We ran r2SCAN on PtIn4 in P4/mmm, tetragonal and found that its permittivity at 633 nm (ε1) is -8.7 and its permittivity at 633 nm (ε2) is 18. When La2NiPd3Ge4 in P-4m2, tetragonal is calculated with r2SCAN, the permittivity at 633 nm (ε1) is -2.6 and the permittivity at 633 nm (ε2) is 13. When MoP4 in C2/c, monoclinic is calculated with r2SCAN, the permittivity at 633 nm (ε1) is 17 and the permittivity at 633 nm (ε2) is 15. We ran r2SCAN on BaIn2Al in Cmcm and found that its permittivity at 633 nm (ε1) is 0.54 and its permittivity at 633 nm (ε2) is 28. When FePt in C2/m, monoclinic is calculated with r2SCAN, the permittivity at 633 nm (ε1) is -7.4 and the permittivity at 633 nm (ε2) is 25. We ran r2SCAN on LiSn2SeS3 in R-3m and found that its permittivity at 633 nm (ε1) is 7.3 and its permittivity at 633 nm (ε2) is 0.18. We ran r²SCAN+rVV10 on Ba6Pt2Au in P-31m, trigonal and found that its permittivity at 633 nm (ε1) is -5.2 and its permittivity at 633 nm (ε2) is 8.1. We ran r2SCAN on Mn4Co3Ni in I4/mmm, tetragonal and found that its permittivity at 633 nm (ε1) is 9.0 and its permittivity at 633 nm (ε2) is 17. When Hf2MnPt in P4/mmm, tetragonal is calculated with r2SCAN, the permittivity at 633 nm (ε1) is 11 and the permittivity at 633 nm (ε2) is 23. We ran r2SCAN on SrPd4CuSb2 in R-3m, rhombohedral and found that its permittivity at 633 nm (ε1) is 0.87 and its permittivity at 633 nm (ε2) is 15. When YFeSb2 in P4/nmm, tetragonal is calculated with r2SCAN, the permittivity at 633 nm (ε1) is 1.7 and the permittivity at 633 nm (ε2) is 15. We ran r2SCAN on DyGa3 in R-3m, rhombohedral and found that its permittivity at 633 nm (ε1) is -13 and its permittivity at 633 nm (ε2) is 35. When La2Pt3Au4 in Fmmm, orthorhombic is calculated with r2SCAN, the permittivity at 633 nm (ε1) is -4.0 and the permittivity at 633 nm (ε2) is 26. When Pt2SnBi3 in Pm is calculated with r²SCAN+rVV10, the permittivity at 633 nm (ε1) is 1.0 and the permittivity at 633 nm (ε2) is 30. When La3Ni2Rh2Ge4 in Immm, orthorhombic is calculated with r2SCAN, the permittivity at 633 nm (ε1) is -0.38 and the permittivity at 633 nm (ε2) is 13. When Ni8AlB2 in C2/m is calculated with r2SCAN, the permittivity at 633 nm (ε1) is -7.8 and the permittivity at 633 nm (ε2) is 18. When La8InGa2 in C2/m, monoclinic is calculated with r2SCAN, the permittivity at 633 nm (ε1) is -7.9 and the permittivity at 633 nm (ε2) is 26. When Sr3Al2Si4 in C2/m, monoclinic is calculated with r2SCAN, the permittivity at 633 nm (ε1) is 15 and the permittivity at 633 nm (ε2) is 17. We ran r2SCAN on Ba2Cu2In in C2/c and found that its permittivity at 633 nm (ε1) is -9.0 and its permittivity at 633 nm (ε2) is 12. We ran r2SCAN on Pd3AuSn6 in R-3m and found that its permittivity at 633 nm (ε1) is -8.8 and its permittivity at 633 nm (ε2) is 26. When Ba2Ni2Cu in Immm is calculated with r2SCAN, the permittivity at 633 nm (ε1) is 0.77 and the permittivity at 633 nm (ε2) is 17. We ran r2SCAN on Zr3Cu2Si4 in C2/m, monoclinic and found that its permittivity at 633 nm (ε1) is 4.7 and its permittivity at 633 nm (ε2) is 22. We ran r2SCAN on Ca8LaPt6 in R-3 and found that its permittivity at 633 nm (ε1) is -2.9 and its permittivity at 633 nm (ε2) is 5.7. When La4Au5Ge2 in P2/m, monoclinic is calculated with r2SCAN, the permittivity at 633 nm (ε1) is -3.1 and the permittivity at 633 nm (ε2) is 17.